Computed values

compound  system  method  result
CuAl2-type FeGe2(110) slab  terminated by 2 Ge over Ge  r²SCAN  work function 4.77 eV
NaCl-type YSb(111) slab  terminated by a half layer of Y over Sb  r2SCAN+rVV10  outer atoms move out from slab middle (Y) -0.54 Å